Calculated properties

Compound & System & Functional & Remark & Result \\
\hline
amorphous indium-gallium oxide (3:1 In:Ga) & O atom (bonded to 1 In and 2 Ga; 3.26 Å from the defect) at interstitial H (charge -1; as a hydroxyl; nearest metals Ga at 2.7 Å, Ga at 2.7 Å, In at 2.8 Å, In at 2.8 Å and Ga at 3.2 Å) & r2SCAN & such values missed their lab check; a learned potential made the glass; metals trap two of the electrons, and in HSE06 such forms are almost never as stable as charge +1; includes a lasting rearrangement of the glass & C_Q(¹⁷O) 4.40 MHz; electric-field-gradient (EFG) asymmetry η 0.73 \\
In-Ga-Zn oxide (amorphous, 1:1:2 metal atomic ratio) & O atom (bonded to 2 In and 2 Zn; 3.13 Å from the defect) at interstitial H (charge -1; as H on metal; nearest metals Zn at 1.8 Å, Zn at 1.8 Å, Zn at 2.5 Å, Zn at 2.7 Å and In at 3.0 Å) & HSE06 on r²SCAN geometries & such values missed their lab check; a learned potential made the glass; usually not the lowest form at this charge & C_Q(¹⁷O) 1.99 MHz \\
In-Ga-Zn oxide (amorphous, 1:4:1 metal atomic ratio) & O atom (bonded to 3 Ga; to 1 In and 2 Ga without the defect; 1.63 Å from the defect) at an O vacancy (charge +2; the missing O was bonded to 3 Ga; nearest metals Ga at 1.7 Å, Ga at 2.3 Å, Ga at 2.3 Å, Ga at 3.4 Å and Ga at 3.6 Å) & HSE06 on r²SCAN geometries & such values missed their lab check; a learned potential made the glass & C_Q(¹⁷O) 6.18 MHz \\
amorphous In-Ga-Zn oxide (In:Ga:Zn = 3:2:1) & O atom (bonded to 3 In and 1 Zn; 3.44 Å from the defect) at interstitial H (charge +1; as a hydroxyl; nearest metals Zn at 2.4 Å, In at 2.6 Å, Zn at 2.8 Å, Ga at 3.2 Å and Ga at 3.4 Å) & LAK on r²SCAN geometries & such values missed their lab check; a learned potential made the glass & C_Q(¹⁷O) 3.14 MHz \\
In-Ga-Zn oxide (amorphous, 2:3:1 metal atomic ratio) & O atom (bonded to 3 Ga; 2.72 Å from the defect) at interstitial H (charge +1; as a hydroxyl; nearest metals Ga at 2.3 Å, Ga at 2.5 Å, Ga at 2.5 Å, Ga at 2.9 Å and Zn at 3.0 Å) & HSE06 on r²SCAN geometries & such values missed their lab check; a learned potential made the glass; includes a lasting rearrangement of the glass & C_Q(¹⁷O) 6.38 MHz \\
In-Ga-Zn oxide (amorphous, 5:1:6 metal atomic ratio) & O atom (bonded to 2 In and 1 Zn; 2.78 Å from the defect) at an O vacancy holding two H (charge 0; as one H on metal and a hydroxyl; the missing O was bonded to 2 In and 1 Ga; nearest metals Ga at 1.9 Å, In at 2.3 Å, In at 2.5 Å, Zn at 3.2 Å and Zn at 3.8 Å) & r2SCAN & such values missed their lab check; a learned potential made the glass; it may ionize in a larger cell & C_Q(¹⁷O) 6.35 MHz; electric-field-gradient (EFG) asymmetry η 0.58 \\
low-density a-InGaZnO4 (ρ = 5.53 g/cm³) & O atom (neighbours Zn at 1.94 Å (which has 4 O), Zn at 2.13 Å (4 O), In at 2.14 Å (6 O), In at 2.22 Å (3 O); 2.91 Å from the defect) at an O vacancy with one H 2.6 Å away (charge -1; as H on metal; the missing O was bonded to 2 In and 1 Zn; the metals nearest to the vacant site are In at 1.5 Å, In at 1.9 Å, Zn at 3.3 Å, Zn at 3.4 Å and Zn at 3.5 Å) & HSE06 on r²SCAN geometries & such values missed their lab check; a learned potential made the glass; the structure isn't a minimum in HSE06; metals trap two of the electrons, and in HSE06 such forms are almost never as stable as charge +1 & C_Q(¹⁷O) 1.97 MHz; electric-field-gradient (EFG) asymmetry η 0.69 \\
amorphous indium-zinc oxide (1:2 In:Zn) & O atom (bonded to 1 In and 3 Zn; 2.05 Å from the defect) at an O vacancy (charge +2; the missing O was bonded to 5 Zn; nearest metals Zn at 2.0 Å, Zn at 2.1 Å, Zn at 2.1 Å, Zn at 2.5 Å and Zn at 2.5 Å) & r2SCAN & such values missed their lab check; a learned potential made the glass; includes a lasting rearrangement of the glass & C_Q(¹⁷O) -2.97 MHz; electric-field-gradient (EFG) asymmetry η 0.58 \\
amorphous indium-zinc oxide (2:1 In:Zn) & O atom (bonded to 2 In and 2 Zn at 1.97 to 2.41 Å), quenched structure 5, no defects & r²SCAN with semicore states & such values missed their lab check; a learned potential made the glass & C_Q(¹⁷O) -2.45 MHz \\
In-Ga-Zn oxide (amorphous, 1:3:6 metal atomic ratio) & O atom (bonded to 1 In, 1 Ga and 2 Zn; 3.70 Å from the defect) at an O vacancy (charge +2; the missing O was bonded to 1 Ga and 2 Zn; nearest metals Zn at 2.3 Å, Zn at 2.4 Å, Zn at 2.9 Å, Ga at 3.0 Å and Ga at 3.1 Å) & HSE06 on r²SCAN geometries & such values missed their lab check; a learned potential made the glass; includes a lasting rearrangement of the glass; the sign means little, as η is near 1 & C_Q(¹⁷O) 2.04 MHz \\
amorphous In-Ga oxide (In:Ga = 1:5) & O atom (bonded to 1 In and 3 Ga; 3.59 Å from the defect) at an O vacancy (charge +2; the missing O was bonded to 1 In and 2 Ga; nearest metals Ga at 2.5 Å, In at 2.7 Å, In at 3.4 Å, Ga at 3.6 Å and Ga at 3.7 Å) & r2SCAN & such values missed their lab check; a learned potential made the glass; includes a lasting rearrangement of the glass & C_Q(¹⁷O) 3.27 MHz; electric-field-gradient (EFG) asymmetry η 0.12 \\
glassy Ga2O3 & O atom (bonded to 3 Ga; 3.33 Å from the defect) at interstitial H (charge +1; as a hydroxyl; nearest metals Ga at 2.4 Å, Ga at 2.7 Å, Ga at 3.1 Å, Ga at 3.3 Å and Ga at 3.3 Å) & r2SCAN & such values missed their lab check; a learned potential made the glass & C_Q(¹⁷O) 4.76 MHz; electric-field-gradient (EFG) asymmetry η 0.51 \\
In-Ga-Zn oxide (amorphous, 4:1:1 metal atomic ratio) & O atom (bonded to 4 In; 3.26 Å from the defect) at interstitial H (charge -1; as H on metal; nearest metals In at 1.8 Å, Zn at 2.0 Å, In at 2.6 Å, Ga at 3.0 Å and Ga at 3.2 Å) & LAK on r²SCAN geometries & such values missed their lab check; a learned potential made the glass; usually not the lowest form at this charge; the sign means little, as η is near 1 & C_Q(¹⁷O) 1.84 MHz \\
amorphous gallium-zinc oxide (2:1 Ga:Zn) & O atom (bonded to 3 Ga; 2.76 Å from the defect) at an O vacancy holding one H (charge -1; as H on metal; the missing O was bonded to 2 Ga and 1 Zn; nearest metals Ga at 1.4 Å, Zn at 1.8 Å, Ga at 2.2 Å, Ga at 3.1 Å and Ga at 3.2 Å) & HSE06 on r²SCAN geometries & such values missed their lab check; a learned potential made the glass; metals trap two of the electrons & C_Q(¹⁷O) 6.33 MHz \\
amorphous In-Ga-Zn oxide (In:Ga:Zn = 3:1:2) & O atom (neighbours Zn at 1.89 Å (which has 4 O), Zn at 1.91 Å (5 O), In at 2.10 Å (6 O); 3.59 Å from the defect) at an O vacancy with one H 3.3 Å away (charge -1; as H on metal; the missing O was bonded to 3 In and 1 Zn; the metals nearest to the vacant site are In at 1.7 Å, In at 2.1 Å, In at 2.5 Å, In at 2.7 Å and Zn at 3.7 Å) & LAK on r²SCAN geometries & such values missed their lab check; a learned potential made the glass; it may ionize in a larger cell; metals trap two of the electrons, and in HSE06 such forms are almost never as stable as charge +1 & C_Q(¹⁷O) 3.29 MHz; electric-field-gradient (EFG) asymmetry η 0.51 \\
In-Ga-Zn oxide (amorphous, 1:2:1 metal atomic ratio) & O atom (bonded to 1 In, 1 Ga and 1 Zn; to 2 In, 1 Ga and 1 Zn without the defect; 3.68 Å from the defect) at interstitial H (charge -1; as a hydroxyl; nearest metals Zn at 2.5 Å, Ga at 2.5 Å, Ga at 2.6 Å, Zn at 2.9 Å and Ga at 3.1 Å) & LAK on r²SCAN geometries & such values missed their lab check; a learned potential made the glass; it may ionize in a larger cell; metals trap two of the electrons, and in HSE06 such forms are almost never as stable as charge +1; includes a lasting rearrangement of the glass & C_Q(¹⁷O) 5.56 MHz \\